First-principles data

Calculations on AuSbS2 (P2_1/c) with r2SCAN meta-GGA yield an atomic volume of 26.9 Å³/atom.
Calculations on TiRu6Ga5 (Cmmm) with r2SCAN meta-GGA yield a theoretical density of 10.20 g/cm3, an energy relative to competing phases of -4 meV atom⁻¹, an energy of cohesion of 5.19 eV/atom and a density of states at the Fermi energy of 0.78 per eV per atom.
Calculations on ZnS (P4_2/mnm) (wavelength: 193) with HSE06 with independent particles yield a linear absorption coefficient at a wavelength of 193 nm from HSE06 hybrid-functional bands of 90.53 per μm, a HSE06 high-frequency dielectric constant in the independent-particle approximation of 4.75 and a V_d (HSE06 bands) of 20.1. When ZnS (zincblende, F-43m) is measured, the electronic permittivity is 5.14.
Calculations on the (21-31) surface of CaB2 (P6/mmm) with r2SCAN meta-GGA yield a γ_surf of 0.93 J/m².
With r2SCAN meta-GGA, we obtain for pyrochlore Y2Pt2O7 a theoretical density of 8.55 g/cm3, an energy relative to competing phases of -120 meV atom⁻¹ and an energy of cohesion of 5.84 eV/atom.
With HSE06 hybrid DFT, we obtain for MgIn2S4 (Fd-3m) a calculated smallest direct gap of 2.78 eV, a theoretical density of 4.04 g/cm3 and an energy relative to competing phases of 7 meV atom⁻¹. As measured, it has a density of 4.132 g/cm³ (spinel, X-ray density).
Calculations on TlGe2PTe4 (R3m) with r2SCAN meta-GGA yield an atomic volume of 28.8 Å³/atom.
With r2SCAN meta-GGA, we obtain for Zr4CN3 (P-3m1) a bulk modulus B of 242 GPa.